Calculated properties

With PBEsol, we obtain for TiWGe (space group P-62m) an elastic stiffness coefficient c33 of 267.9 GPa, an elastic stiffness coefficient c44 of 85.85 GPa, a VRH Poisson's ratio of 0.338, an isotropic aggregate V_P of 5.254 km/s, a transverse sound velocity v_t of the polycrystalline aggregate of 2.599 km/s and a Debye temperature from elastic constants of 349.1 K.
With PBE, we obtain for the (110) surface plane of C49 zirconium disilicide (7.1 Å film) a workfunction of 3.10 eV. In experiments on ZrSi2 (Cmcm), the work function is 3.95 eV.
With PBEsol, we obtain for a neutral Si vacancy (site 2 of 4) in SiGe (space group P3m1) (32-atom cell, Si-rich) (remark: doubtful: it includes the strain energy of another functional's geometry) a ΔE_f of 2.51 eV.
With PBE+D3(BJ), we obtain for Ga2TeSe (space group P-6m2) a V/N of 27.1 Å³ per atom.
Calculations on the (0001) surface plane of hexagonal tungsten silicide (space group P6222) (8.8 Å film) with PBE (remark: doubtful: it includes the strain energy of another functional's geometry) yield a surface energy σ of 1.96 J/m2.
With PBE, we obtain for Cu3Au-type PtCu3 a lattice parameter a of 3.728 Å, a theoretical density of 12.37 g cm⁻³, a mean nearest-neighbor separation of 2.636 Å and an average distance from Pt to its 12 nearest neighbors of 2.636 Å. As measured, PtCu3 (Pm-3m) has a = 3.682 Å (ordered Cu3Au type).
Calculations on the (11-20) surface of GaIn3As4 (space group R3m) (4.3 Å film) with MACE-MPA-0 (machine-learned potential) yield a surface energy σ of 0.41 J/m2.
With PBE+D3(BJ), we obtain for a nanosheet of palladium diarsenide (PdAs2) (space group I4/mmm) (1 layer) a workfunction of 4.38 eV.
With PBEsol, we obtain for the (101) surface plane of SrCaF4 (space group P4/mmm) (9.7 Å film) an ionisation energy of 7.81 eV.
With PBEsol, we obtain for the (100) surface plane of CeFeCoP2 (space group I-4m2) (3.7 Å film) (remark: doubtful) an average DOS within approximately ±0.2 eV of the Fermi level of 1.219 states/eV per atom.
Calculations on germanium(IV) nitride (Ge3N4) (space group I-43d) with HSE03 yield a calculated largest energy gap near the Fermi level of 2.712 eV and a calculated highest occupied to lowest unoccupied eigenvalue gap of 2.712 eV.
With PBE, we obtain for the (110) surface plane of 3C-aluminium nitride (9.3 Å film) a conduction band minimum below the vacuum level of 3.08 eV. Experiment gives AlN (P63mc) an electron affinity of 1.9 eV.
With PBEsol, we obtain for a neutral rubidium monovacancy in Rb3As5O9 (space group P31m) (34-atom cell) a total spin magnetic moment of the cell of 1 Bohr magnetons and a maximum local spin moment of 0.083 Bohr magnetons.
With PBEsol, we obtain for TiNbRu2 (space group P4/mmm) an average DOS within approximately ±0.2 eV of the Fermi level of 0.753 states/eV per atom, a mean magnitude of the group velocity on the Fermi surface of 3.534 10⁵ m/s, a Voigt–Reuss–Hill shear modulus of 92.43 GPa, a Hill-averaged Young's modulus of 246.4 GPa, an elastic stiffness coefficient c11 of 385.3 GPa and an elastic stiffness coefficient c12 of 159.8 GPa.
With SevenNet-0 (machine-learned potential), we obtain for a cobalt-on-iron substitution in gamma''-iron mononitride (1 in 16) a substitutional energy of 0.31 eV.
Calculations on the (10-11) surface of lonsdaleite (C) (space group P63/mmc) (16.4 Å film, hydrogen-capped) with r2SCAN yield a conduction band minimum below the vacuum level of 0.44 eV.
With PET-OMat-S (machine-learned potential), we obtain for In5GaAs2P4 (space group P1) a Voigt–Reuss–Hill shear modulus of 31.20 GPa, a Hill-averaged Young's modulus of 79.04 GPa, a Γ-point frequency of the computational cell's topmost phonon branch of 321.0 cm^-1, a mixing energy relative to Ga3AsP2 and In3AsP2 in the Cc structure of 7.633 meV/atom, a VRH Poisson's ratio of 0.267 and an empirical-model Hv of 4.711 GPa.
Calculations on the (101) surface plane of Rh2Cu (space group I4/mcm) (9.1 Å film) with PBE yield a surface energy σ of 1.53 J/m2.
Calculations on the (100) surface plane of Mg2SnSiN4 (space group I-4) (11.8 Å film) with PBEsol yield a calculated bandgap of 0.18 eV.
Calculations on elemental silicon (Si) (space group Ia-3) with PBE yield a lattice parameter a of 6.658 Å, a theoretical density of 2.529 g cm⁻³, a mean nearest-neighbor separation of 2.338 Å and a minimum interatomic distance excluding H atoms of 2.338 Å. As measured, it has a = 6.636 Å (Si-III (BC8), metastable, recovered to ambient pressure) and a density of 2.559 g/cm³ (Si-III (gamma), cubic, metastable, after pressure release).
Calculations on the (110) surface of HfZrC2 (space group P4/mmm) (7.0 Å film) with PBE yield a mean nearest-neighbor separation of 2.283 Å, an extent of the slab's atomic coordinates along the surface normal of 4.642 Å and a minimum interatomic distance of 2.236 Å.
With PBE, we obtain for an aluminum-on-tin substitution (site 3 of 4) in Sn4SiGeN8 (space group Pm) (12.5% Al) a lattice parameter a of 8.457 Å, a cell parameter along the b axis of 3.270 Å, a unit-cell parameter c of 8.545 Å, a mean dopant–neighbour distance over the 4 closest atoms of 1.891 Å and a volume change per atom of -2.405 %.
Calculations on iron sesquioxide (Fe2O3) (space group R-3c) with PBEsol yield an average DOS within approximately ±0.2 eV of the Fermi level of 1.071 states/eV per atom, a spin polarization near E_F of -32.56 % and a maximum local spin moment of 1.468 Bohr magnetons. In experiments on Fe2O3 (R-3c), the ordered moment is 4.9 μB (α, for Fe).
Calculations on a chlorine-on-carbon substitution (next to 1 Nb and 5 Ti) in Ti7NbC4 (space group R3m) (25% Cl) with PW91 yield an average DOS within approximately ±0.4 eV of the Fermi level of 0.729 states/eV per atom.
Calculations on neutral gallium on the aluminum site (next to 2 As and 2 P) in GaAl3PSbAs2 (space group Amm2) (32-atom cell) with HSE06@PBE yield a calculated largest energy gap near the Fermi level of 1.058 eV and a calculated highest occupied to lowest unoccupied eigenvalue gap of 1.058 eV.
With PBEsol, we obtain for neutral interstitial boron in rocksalt nickel monohydride (32-atom cell) a maximum host-atom displacement of 1.621 Å.
Calculations on Y2GaN3 (space group R3) with PET-OMat-S+D3(BJ) (machine-learned potential) yield a formation energy of -1.23 eV/atom.
With PBEsol, we obtain for the (001) surface plane of monoclinic hafnium dioxide (space group P21/c) (7.8 Å film) (remark: doubtful: the cells may differ in a second way, such as a distortion that only some of them made, so their differences needn't come from the stated change) a conduction band minimum below the vacuum level of 3.02 eV. In experiments on HfO2 (phase not stated), the electron affinity is 2.5 eV.
With PBE, we obtain for SnSi2O6 (space group C2) a calculated bandgap of 3.39 eV.
With HSE06, we obtain for GeSb2STe3 (space group R3m) (remark: doubtful: the step to a band edge, which was taken from another method's bands, may not hold here) a calculated bandgap of 0.20 eV.
Calculations on neutral gallium on the tellurium site (next to 3 In) in InGaTe2 (space group P-6m2) (32-atom cell, from the pure elements) with PBE+D3(BJ) yield a ΔE_f of 1.98 eV.
Calculations on a nanosheet of CdSbSe3 (space group C2/m) (2 layers) with PBE+D3(BJ) (remark: doubtful: the cells may differ in a second way, such as a distortion that only some of them made, so their differences needn't come from the stated change) yield a conduction band minimum below the vacuum level of 5.53 eV.